Computed values

Formula & Space group & Case & Functional & Remark & Result \\
\hline
4H-SiC & - & H-for-C substitution, 4H polytype, quasi-cubic (k) C site, charge -1, H relaxed off the site & HSE & from a small supercell, whose images affect the defect strongly & shortest H–Si distance among the neighbors of H and of its initial site 1.53 Å; hydrogen–silicon separation (2nd closest Si atom neighbouring H or its initial position) 1.70 Å; interatomic distance from H to its 3rd nearest Si among the neighbours of H and of its original site 2.29 Å; shortest H–C distance among the neighbors of H and of its initial site 2.42 Å; interatomic distance between H and the 4th nearest of the silicon atoms neighboring it or its starting position 2.53 Å \\
amorphous Ga-Zn-O with Ga:Zn = 5:1 & - & Ga atom (bonded to 4 O; to 5 O without the defect; 2.33 Å from the defect) at an O vacancy (charge +2; the missing O was bonded to 3 Ga; nearest metals Ga at 2.2 Å, Ga at 2.3 Å, Ga at 2.4 Å, Ga at 2.9 Å and Ga at 3.3 Å) & HSE06 on r2SCAN geometries & such values missed their lab check; a learned potential made the glass & ⁷¹Ga NMR quadrupolar coupling parameter C_Q 12.8 MHz \\
a bilayer of WSiGeN4 (N-Si-N-W-N-Ge-N from the bottom) in AbBcBbA CbBaBbC stacking & - & sites lettered from the bottom, anions in capitals & HSE06-D3(BJ) on r2SCAN+rVV10 geometries & not checked against measurements; sensitive to the layer spacing, which this method didn't relax & ΔE vs. AbBcBbA BaAcAaB stacking 62.14 meV per unit cell \\
layered hexagonal (held flat) AlN with Zn on 25% of the cation sites and Ge on 25% of the cation sites & - & stress-free, one quasi-random Al24Zn12Ge12N48 cell & DFT-LDA & not checked against measurements & energy referenced to the wurtzite polymorph 350.3 meV per formula unit \\
O dangling bond (backed by one Si) with added OH near the interface of SiO2 on the polar faces of 4H-SiC & - & 3.3 Å into the amorphous SiO2 from interface 1, the Si face, (0001), of 4H-SiC against SiO2 & HSE & one site in one model; shallow levels aren't counted; a lower structure may be missing & q (stable for all E$_{F}$ in the 4H-SiC gap) 0.00 e \\
bare W(110) slab & - & Cl atom (bonded to 3 W of the surface; one of 3 alike) of reacted PCl3 (split into P (on W) and 3 × Cl (on W)), coverage 0.88 per nm² & PBEsol ΔSCF on r2SCAN+rVV10 geometries & not checked against measurements; other products may be lower & BE(Cl 2p3/2) + Φ(adsorbate-free surface) − BE(Cl 2p3/2, Cl bonded to P in PCl$_{3}$ gas) -1.84 eV \\
corundum (Al$_{2}$O$_{3}$) & - & C-for-Al substitution neighboring a Ga-for-Al substitution, charge +2, C1 symmetry, local vibrational mode: the 3rd highest of 3, mostly of atoms other than the defect's C & HSE06 at r2SCAN's lattice & its lab check passed, but had no case like this & harm. freq. 1078 cm^-1 \\
3C-GaP & - & Zr-for-Ga substitution, net spin 0 μB at charge +1 and 1 μB at charge 0 & r²SCAN & this method missed its lab check & E(+/0) - E$_{VBM}$ 1.07 eV; E$_{CBM}$ - E(+/0) 0.77 eV \\
beryllium- and titanium-codoped wurtzite AlN, with 4.17% and 4.17% of cation sites occupied, respectively & - & stress-free, one quasi-random Al44Be2Ti2N48 cell, uniform polarization reversal through the layered hexagonal structure & GGA-PBEsol & the same calculation in r2SCAN+rVV10 missed its lab check; real films switch at far lower fields & intrinsic E$_{c}$ from the steepest slope of the path (forward) 23.6 MV/cm; intrinsic coercive field from the maximum slope of the switching path, backward 23.0 MV/cm \\
amorphous Ga-Zn-O with Ga:Zn = 1:1 & - & O atom (bonded to 3 Ga; 3.46 Å from the defect) at an O vacancy holding two H (charge +2; as one H on metal and a hydroxyl; the missing O was bonded to 2 Ga and 1 Zn; nearest metals Ga at 1.5 Å, Zn at 2.4 Å, Ga at 2.5 Å, Zn at 3.1 Å and Zn at 3.3 Å) & r²SCAN & not checked against measurements; a learned potential made the glass; without the cell's charged background, about 0.2 eV higher per unit of positive charge; with the core hole its sign may differ & O 1s binding energy shift without final-state effects, relative to the O average in the defect-free film 0.55 eV; initial-state ΔBE(O 1s) vs. the same atom without the defect 0.15 eV \\
polar orthorhombic (Pca21) Hf0.5Zr0.5O2 with Y on 6.25% of the cation sites and Ta on 6.25% of the cation sites & - & clamped to the polar phase's (001) plane at 0% biaxial strain, in its own lowest orientation, one quasi-random Hf14Zr14Y2Ta2O64 cell & HSE06 on r2SCAN+rVV10 geometries & not checked against measurements & theoretical E$_{gap}$ (counting any defect levels) 5.33 eV \\
O on N's site with added H near the interface of Si3N4 on the polar faces of GaN & - & 6.0 Å into the GaN from interface 2, the N face, (000-1), of GaN against Si3N4 & TASK & one site in one model; the same calculation in HSE06 missed its lab check & +2/0 CTL relative to the GaN VBM 2.13 eV \\
HfZrO4 & Pc & vacancy of O next to interstitial H, on the O site with 2 Hf + 2 Zr neighbours at a mean 2.19 Å, net spin 1 μB at charge 0 and 0 μB at charge -1, in a metastable form at charge 0 & HISS & one charge is never the lowest (negative U); this method missed its lab check & E(0/-) - E$_{VBM}$ 5.46 eV; E$_{CBM}$ - E(0/-) 1.04 eV \\
amorphous Ga-Zn-O with Ga:Zn = 1:5 & - & Ga atom (bonded to 4 O; 3.16 Å from the defect) at an O vacancy holding one H (charge +1; as H on metal; the missing O was bonded to 1 Ga and 2 Zn; nearest metals Ga at 1.7 Å, Zn at 1.9 Å, Zn at 2.1 Å, Ga at 3.2 Å and Zn at 3.2 Å) & r²SCAN & not checked against measurements; a learned potential made the glass; without the cell's charged background, about 0.2 eV higher per unit of positive charge; with the core hole its sign may differ & Ga 1s binding energy shift without final-state effects, relative to the Ga average in the defect-free film 0.33 eV; initial-state ΔBE(Ga 1s) vs. the same atom without the defect 0.24 eV \\
AlN(10$\bar{1}$0) with every surface Al capped by one NH$_{2}$ and every surface N by one H & - & reaction N-AlMeCl* + NH2 → N-AlCl(NH2)* + Me (ligand's substitution by a radical; following N-H* + AlMe2Cl → N-AlMeCl* + CH4; the grafted Al is bonded to one N and one NH2 of the surface), 0.93 nm² cell & HSE06-D3(BJ)//r2SCAN+rVV10 & not checked against measurements; no other adsorption site was searched & reactant adsorption energy (negative if bound) -0.21 eV \\
H–Si(100)(2×1) with one Si–H bond per dimer atom & - & band of the symmetric B-Cl stretch of Cl bonded to B (mixed with the Si-B stretch of B bonded to two Cl and Si; the higher in wavenumber of 2 such; one mode per cell) at the reacting site after the step Si-H* + BCl3 → Si-BCl2* + HCl, 1.2 nm² cell & rev-vdW-DF2 & the product may have lower forms & ⟨d⟩ of the stretching bonds 1.758 Å \\
SiO$_{2}$ & P4$_{1}$2$_{1}$2 & α-cristobalite structure, in tension along [110], other stresses relaxed & r²SCAN & - & volume strain ε$_{V}$ in tension at ε = 1% 1.3 %; volume strain ε$_{V}$ in tension at ε = 2.5% 2.9 %; volume strain ε$_{V}$ in tension at ε = 5% 6.2 % \\
reaction Rh(CH2CHCHCH2)(Cp)* → Rh(CH2CHCHCH)(Cp)* + H* on Rh(111) precovered with 5.7 NH per nm² & - & 1.57 nm² cell & harmonic transition-state theory on r2SCAN+rVV10//rev-vdW-DF2 & the same calculation in rev-vdW-DF2 missed its lab check on clean surfaces' barriers; an adsorbate's ring lies on the surface, and has nearly left its metal; an adsorbed state may be short-lived; the slab's lower magnetic state isn't used; may be too fast, as any rise to the separated fragments isn't counted & log10 of the forward rate coefficient in s⁻¹ at 200 °C 5.3; log10 of the forward rate coefficient in s⁻¹ at 300 °C 6.7; log10 of the forward rate coefficient in s⁻¹ at 400 °C 7.6 \\
gaseous GaH3(C2H4) & - & name: (ethylene)trihydridogallium & binary-encounter-Bethe (BEB) theory on G0W0 levels//ωB97X-D3(BJ) & not checked against measurements & total electron-impact ionization cross section Q$_{ion}$(100 eV) 9.63 Å²; total electron-impact ionization cross section Q$_{ion}$(200 eV) 7.72 Å²; total electron-impact ionization cross section Q$_{ion}$(500 eV) 4.71 Å²; total electron-impact ionization cross section Q$_{ion}$(1000 eV) 2.95 Å² \\
transition state for the gas-phase ligand-exchange reaction Sn(CH$_{3}$)$_{4}$ + GeH$_{4}$ → SnH(CH$_{3}$)$_{3}$ + GeH$_{3}$CH$_{3}$ & - & singlet path & ωB97X-D3(BJ) & - & imaginary-mode wavenumber (magnitude) 449 cm^-1; tin–germanium interatomic distance for the additional bond joining the reactants 2.95 Å; Mayer bond order of the additional Sn–Ge bond between the two reactants 0.30; net Hirshfeld charge on the first reactant moiety 0.04 e \\
a free-standing (011) film of 6 cation layers cut from polar orthorhombic (Pca21) HfO2 & - & polar axis c, with 1 × (OH⁻ added on the positive face and H⁺ added on the negative face) per 37 Å² cell & PBEsol on r2SCAN+rVV10 geometries & not checked against measurements; the bare film is only metastable & total-energy change per pair of compensating surface charges, relative to the bare film, with H$_{2}$O consumed (negative if favored) -3.194 eV \\
monoclinic ZrO2 & P21/c & C on O's site next to N on O's site, charge +2, spin 1/2, on the O site with 3 Zr at a mean 2.09 Å and the O site with 3 Zr at a mean 2.09 Å, about C1 symmetry, nucleus: Zr with 6 O at 2.04 to 2.29 Å and 1 C at 2.41 Å, 2.41 Å from the atom with the most spin & HSE & hardly checked against measurements for such a metal; the orbital term is left out, and may be large; the isotropic part lacks core polarization & ⁹¹Zr dipolar hyperfine term T (A∥ = a$_{iso}$ + 2T) -5.08 MHz \\
metathesis reaction VCl$_{4}$ + Al(C$_{2}$H$_{5}$)$_{3}$ → V(C$_{2}$H$_{5}$)Cl$_{3}$ + Al(C$_{2}$H$_{5}$)$_{2}$Cl in the gas phase & - & - & r2SCAN-D4//ωB97X-D3(BJ) & not checked against measurements & reaction enthalpy ΔH$_{r}$ (298 K) -60.1 kJ/mol \\
Sc-substituted ZnO (P63mc, Zn-site dopant fraction 1.39%, dopant density 5.9×10²⁰ cm⁻³) & - & periodic array of neutral dopants, at the undoped r2SCAN lattice, no spin-orbit coupling & TASK on r2SCAN geometries & not checked against measurements & energy of the lowest VBM-derived level in the doped crystal relative to the undoped VBM -0.280 eV; spectral weight of the lowest sublevel of the split valence band edge 11 %; change in energy with doping of the next-to-lowest level arising from valence band edge splitting 0.014 eV; spectral weight of the second-lowest VBM-derived level 84 % \\
In-Ga-Zn oxide (amorphous, 1:3:6 metal atomic ratio) & - & O atom (bonded to 2 Ga and 2 Zn; to 1 Ga and 3 Zn without the defect; 3.92 Å from the defect) at an O vacancy (charge +2; the missing O was bonded to 1 Ga and 3 Zn; nearest metals Zn at 2.0 Å, Zn at 2.0 Å, Ga at 2.2 Å, Zn at 2.8 Å and Ga at 3.0 Å) & HSE06 on r2SCAN geometries & such values missed their lab check; a learned potential made the glass; includes a lasting rearrangement of the glass & ¹⁷O quadrupolar coupling constant C_Q 1.97 MHz \\
bare iridium (111) substrate & - & band of the Ir-F stretch of F bonded to Ir and Mo (2 modes per cell) at the reacting site after the step MoF6 → MoF5* + F*, 1.0 nm² cell & r2SCAN+rVV10 & not checked against measurements; the product may have lower forms & infrared band strength per cell for out-of-plane polarisation 8.5 km/mol \\
RhAl & Pm$\bar{3}$m & Ni solute, rich limits set by the pure elements or spontaneous vacancies, ignoring other compounds & optB86b-vdW on r2SCAN geometries & the same calculation in r2SCAN missed its lab check & activation energy for Al-vacancy-mediated diffusion at equilibrium under Rh-rich conditions, referenced to the most stable site 2.89 eV; Al-rich equilibrium activation enthalpy of diffusion via V_Al, with its most stable site as the zero of energy 6.62 eV \\
reaction Ru(Me-amd)2(CO)2* → Ru(CH3NC(CH3)NCH2)(Me-amd)(CO)2* + H* on Ru(10-15) precovered with 10.6 B per nm² & - & 1.69 nm² cell, Me-amd: N,N'-dimethylacetamidinate & harmonic transition-state theory on r2SCAN+rVV10//rev-vdW-DF2 & the same calculation in rev-vdW-DF2 missed its lab check on clean surfaces' barriers; the barrier may be far too high, as the path may not begin at the reactant's lowest pose; the surface itself rearranges; the search may have missed a lower arrangement of the layer; may be too fast, as any rise to the separated fragments isn't counted & log10 of the reactive uptake coefficient per gas-surface collision at T = 300 °C 0.0 \\
CaF$_{2}$ & Fm$\bar{3}$m & La-for-Ca substitution, net spin 0 μB at charge +1 and 1 μB at charge 0 & r²SCAN & such energies were too low in their lab check & Franck-Condon photoionization energy for electron release from charge 0 2.26 eV; photon energy of vertical emission on hole capture at charge 0, if radiative 5.78 eV \\
water-induced Zr–N bond breaking at an oxidized zirconium nitride surface under aqueous conditions (cluster model: ZrF$_{3}$-NH$_{2}$) & - & 3 further explicit waters, in pure water, hydrolysis & r2SCAN-D4/SMD//B3LYP-D4 & this method missed its lab check; the metal has fewer neighbors than in many solids, so may react far more easily than its film; the metal may hold too few waters; ωB97M-V's barriers on metals are below measured ones & Gibbs free energy barrier at 25 °C (largest rise from the reactants or any preceding minimum) 46.4 kJ/mol; base-10 logarithm of the per-bond Eyring rate (s⁻¹) in neat water at 25 °C 4.7 \\
zinc-blende GaAs & - & Ag interstitial, charge +1, atom: Ga with 4 As at 2.40 to 2.54 Å and 1 Ag at 2.62 Å, 2.6 Å from the defect & r2SCAN ΔSCF & such values missed their lab check, which had only other elements; one k-point can split like atoms by about 0.3 eV & Ga 2p binding energy shift with respect to the pristine bulk 0.41 eV; initial-state Ga 2p binding-energy shift with respect to the pristine crystal 0.46 eV; final-state contribution to the Ga 2p core-level shift relative to the perfect crystal -0.05 eV \\
third transition state in the aqueous cleavage of the Ge-Ge bond of Ge(GeH3)(OH)2-GeH3 (a cluster model of germanium) by HF2⁻ & - & 1 further explicit water, etchant at 1 mol/L, associative path; at this point: 2 H transfers & ωB97M-V/SMD//B3LYP-D4 & - & central Ge atomic charge (IAO) 1.37 e; IAO partial charge of the leaving germanium atom -0.14 e \\